Relaxed structures from a DFT study of the reaction SiH3Cl(g) → SiH3* + Cl* (dissociative adsorption; SiH3 goes to the Ge atom and Cl to the Sn atom) at the two atoms of one dimer (bare Ge and bare Sn) on otherwise H-covered Ge(001)-2×1

They can include metastable forms and reference structures, such as a clean host or a free molecule. Learned potentials proposed many of the starting structures, and made any amorphous part.

A slab (ClGe111H49SiSn), relaxed in r2SCAN+rVV10 with the first 64 atoms held:
163
Lattice="16.001 0 0 0 16.001 0 0 0 27.5" pbc="T T F"
H 2 0.829 6
H 6 0.829 6
H 10.001 0.829 6
H 14.001 0.829 6
H 2 3.171 6
H 6 3.171 6
H 10.001 3.171 6
H 14.001 3.171 6
H 2 4.829 6
H 6 4.829 6
H 10.001 4.829 6
H 14.001 4.829 6
H 2 7.171 6
H 6 7.171 6
H 10.001 7.171 6
H 14.001 7.171 6
H 2 8.83 6
H 6 8.83 6
H 10.001 8.83 6
H 14.001 8.83 6
H 2 11.172 6
H 6 11.172 6
H 10.001 11.172 6
H 14.001 11.172 6
H 2 12.83 6
H 6 12.83 6
H 10.001 12.83 6
H 14.001 12.83 6
H 2 15.172 6
H 6 15.172 6
H 10.001 15.172 6
H 14.001 15.172 6
Ge 2 2 7
Ge 6 2 7
Ge 10.001 2 7
Ge 14.001 2 7
Ge 2 6 7
Ge 6 6 7
Ge 10.001 6 7
Ge 14.001 6 7
Ge 2 10.001 7
Ge 6 10.001 7
Ge 10.001 10.001 7
Ge 14.001 10.001 7
Ge 2 14.001 7
Ge 6 14.001 7
Ge 10.001 14.001 7
Ge 14.001 14.001 7
Ge 0 2 8.414
Ge 4 2 8.414
Ge 8.001 2 8.414
Ge 12.001 2 8.414
Ge 0 6 8.414
Ge 4 6 8.414
Ge 8.001 6 8.414
Ge 12.001 6 8.414
Ge 0 10.001 8.414
Ge 4 10.001 8.414
Ge 8.001 10.001 8.414
Ge 12.001 10.001 8.414
Ge 0 14.001 8.414
Ge 4 14.001 8.414
Ge 8.001 14.001 8.414
Ge 12.001 14.001 8.414
Ge 4.031 0 9.822
Ge 7.967 0 9.82
Ge 12.036 -0.001 9.819
Ge 15.972 0 9.818
Ge 4.027 4 9.82
Ge 7.972 4.003 9.827
Ge 12.03 4.003 9.827
Ge 15.968 4 9.821
Ge 4.028 8 9.821
Ge 7.976 8 9.825
Ge 12.041 8 9.825
Ge 15.965 8 9.824
Ge 4.026 12.002 9.818
Ge 7.972 11.998 9.826
Ge 12.029 11.998 9.826
Ge 15.966 12.002 9.819
Ge 2 0.001 11.148
Ge 1.999 4.002 11.149
Ge 1.998 8 11.149
Ge 1.996 12.003 11.145
Ge 10.001 15.998 11.137
Ge 10 4.009 11.167
Ge 10.008 7.997 11.154
Ge 9.999 11.991 11.165
Ge 6 0 11.32
Ge 14.007 -0.001 11.313
Ge 5.996 3.995 11.315
Ge 14.002 4.003 11.319
Ge 6.001 7.997 11.313
Ge 14.004 8 11.332
Ge 5.995 12.01 11.311
Ge 14.002 11.999 11.318
Ge 1.999 2.001 12.511
Ge 10.007 1.992 12.504
Ge 2.001 6.001 12.516
Ge 10.046 6.018 12.55
Ge 1.994 10.003 12.506
Ge 10.049 9.979 12.543
Ge 1.998 14.002 12.51
Ge 10.003 14.005 12.509
Ge 5.999 2 12.783
Ge 14.003 1.996 12.771
Ge 5.981 5.997 12.775
Ge 13.986 5.992 12.789
Ge 5.976 10.004 12.759
Ge 13.985 10.011 12.786
Ge 5.999 14.002 12.784
Ge 14.001 14.003 12.774
Ge 0.115 2 14.067
Ge 3.88 2 14.071
Ge 8.125 1.993 14.059
Ge 11.891 1.986 14.06
Ge 0.11 6 14.062
Ge 3.877 6.002 14.088
Ge 8.093 5.962 14.074
Ge 11.912 6.064 14.142
Ge 11.912 9.938 14.14
Ge 0.108 10.005 14.059
Ge 3.872 10.005 14.068
Ge 8.087 10.044 14.054
Ge 0.115 14.002 14.069
Ge 3.88 14.003 14.07
Ge 8.121 14.005 14.069
Ge 11.887 14.011 14.063
Ge 8.976 8.012 15.077
Ge 0.75 0.001 15.33
Ge 3.245 0.001 15.332
Ge 8.761 0.001 15.332
Ge 11.256 0 15.328
Ge 0.743 4.002 15.327
Ge 3.237 3.995 15.336
Ge 8.804 3.973 15.325
Ge 11.298 3.997 15.298
Ge 0.737 8.004 15.319
Ge 3.231 8.011 15.332
Ge 0.747 12 15.327
Ge 3.243 12.005 15.33
Ge 8.793 12.014 15.327
Ge 11.29 12 15.301
Sn 11.568 8.004 15.998
H 0.215 0 16.772
H 3.782 0.001 16.774
H 8.221 0.005 16.773
H 11.791 0.001 16.77
H 0.209 3.999 16.77
H 3.761 3.982 16.783
H 8.253 3.955 16.761
H 11.789 3.959 16.758
H 0.206 8.005 16.764
H 3.747 8.038 16.78
H 7.808 8.135 16.801
H 0.214 11.999 16.771
H 3.782 11.999 16.772
H 8.233 11.987 16.762
H 11.784 12.036 16.76
Cl 6.01 6.017 17.55
Si 7.666 7.142 17.938
H 8.866 6.288 17.986
H 7.471 7.926 19.175

A slab (ClGe111H49SiSn), relaxed in r2SCAN+rVV10 with the first 64 atoms held:
163
Lattice="16.001 0 0 0 16.001 0 0 0 27.5" pbc="T T F"
H 2 0.829 6
H 6 0.829 6
H 10.001 0.829 6
H 14.001 0.829 6
H 2 3.171 6
H 6 3.171 6
H 10.001 3.171 6
H 14.001 3.171 6
H 2 4.829 6
H 6 4.829 6
H 10.001 4.829 6
H 14.001 4.829 6
H 2 7.171 6
H 6 7.171 6
H 10.001 7.171 6
H 14.001 7.171 6
H 2 8.83 6
H 6 8.83 6
H 10.001 8.83 6
H 14.001 8.83 6
H 2 11.172 6
H 6 11.172 6
H 10.001 11.172 6
H 14.001 11.172 6
H 2 12.83 6
H 6 12.83 6
H 10.001 12.83 6
H 14.001 12.83 6
H 2 15.172 6
H 6 15.172 6
H 10.001 15.172 6
H 14.001 15.172 6
Ge 2 2 7
Ge 6 2 7
Ge 10.001 2 7
Ge 14.001 2 7
Ge 2 6 7
Ge 6 6 7
Ge 10.001 6 7
Ge 14.001 6 7
Ge 2 10.001 7
Ge 6 10.001 7
Ge 10.001 10.001 7
Ge 14.001 10.001 7
Ge 2 14.001 7
Ge 6 14.001 7
Ge 10.001 14.001 7
Ge 14.001 14.001 7
Ge 0 2 8.414
Ge 4 2 8.414
Ge 8.001 2 8.414
Ge 12.001 2 8.414
Ge 0 6 8.414
Ge 4 6 8.414
Ge 8.001 6 8.414
Ge 12.001 6 8.414
Ge 0 10.001 8.414
Ge 4 10.001 8.414
Ge 8.001 10.001 8.414
Ge 12.001 10.001 8.414
Ge 0 14.001 8.414
Ge 4 14.001 8.414
Ge 8.001 14.001 8.414
Ge 12.001 14.001 8.414
Ge 4.033 0 9.824
Ge 7.968 0 9.821
Ge 12.033 0 9.821
Ge 15.971 0 9.82
Ge 4.032 4 9.822
Ge 7.974 4.003 9.828
Ge 12.025 4.002 9.825
Ge 15.967 3.997 9.816
Ge 4.031 8 9.822
Ge 7.978 8.001 9.825
Ge 12.037 8 9.825
Ge 15.961 8.001 9.821
Ge 4.032 12.001 9.822
Ge 7.974 11.998 9.828
Ge 12.024 11.999 9.826
Ge 15.967 12.004 9.816
Ge 2.001 0 11.149
Ge 10 0 11.143
Ge 1.997 3.995 11.141
Ge 1.995 8.001 11.141
Ge 1.997 12.006 11.141
Ge 9.998 4.013 11.171
Ge 10.007 8 11.158
Ge 9.998 11.986 11.173
Ge 6.002 0 11.323
Ge 14.005 0 11.314
Ge 6.001 3.997 11.321
Ge 14.001 3.995 11.308
Ge 6.004 8.001 11.315
Ge 14.002 8 11.328
Ge 6.001 12.004 11.321
Ge 14.001 12.006 11.308
Ge 1.999 2 12.512
Ge 10.003 1.996 12.51
Ge 1.987 5.997 12.498
Ge 1.988 10.005 12.498
Ge 1.999 14.001 12.512
Ge 10.003 14.004 12.51
Ge 10.041 6.022 12.552
Ge 10.042 9.976 12.555
Ge 6.004 2.001 12.788
Ge 13.998 1.998 12.772
Ge 5.996 6.004 12.778
Ge 13.977 5.981 12.77
Ge 5.996 9.997 12.779
Ge 13.978 10.02 12.769
Ge 6.004 14.001 12.788
Ge 13.998 14.003 12.772
Ge 0.095 5.986 14.043
Ge 0.095 10.016 14.044
Ge 0.113 1.999 14.066
Ge 3.882 2 14.072
Ge 8.125 2 14.075
Ge 11.886 1.99 14.065
Ge 3.867 5.991 14.057
Ge 8.105 5.98 14.094
Ge 11.919 6.061 14.13
Ge 11.921 9.939 14.131
Ge 3.868 10.011 14.058
Ge 8.104 10.021 14.097
Ge 0.113 14.002 14.066
Ge 3.882 14.001 14.072
Ge 8.125 14.002 14.075
Ge 11.887 14.01 14.065
Ge 9.021 8 15.153
Ge 0.748 0 15.329
Ge 3.243 0 15.334
Ge 8.762 0 15.337
Ge 11.258 0 15.329
Ge 0.741 4.003 15.326
Ge 3.236 4 15.332
Ge 8.798 3.988 15.339
Ge 11.296 4.005 15.302
Ge 0.683 8 15.296
Ge 3.169 8 15.27
Ge 0.741 11.999 15.326
Ge 3.236 12.002 15.332
Ge 8.798 12.014 15.34
Ge 11.296 11.996 15.302
Sn 11.637 8 15.984
H 5.823 6.744 16.448
H 5.832 9.226 16.443
H 3.681 7.999 16.745
H 0.213 -0.001 16.772
H 3.778 0.001 16.776
H 8.226 -0.001 16.78
H 11.795 0.001 16.771
H 0.206 4.009 16.768
H 3.778 4.017 16.773
H 8.246 3.997 16.777
H 11.798 3.969 16.758
H 0.185 7.999 16.752
H 0.206 11.992 16.768
H 3.777 11.986 16.774
H 8.247 12.004 16.778
H 11.798 12.034 16.758
Si 6.007 7.986 17.22
Cl 8.075 7.981 17.672
H 5.339 7.991 18.535
